B20 RuGe in P2_13, cubic, (111)-plane biaxial strain: +0.75% by r²SCAN (remark: without LO-TO splitting) → highest zone-center phonon frequency 298 cm-1